- LiNb2O5 in Cmcm: r²SCAN phonon energy ħω below which 50% of the resistivity ρ(77 K) arises 21 meV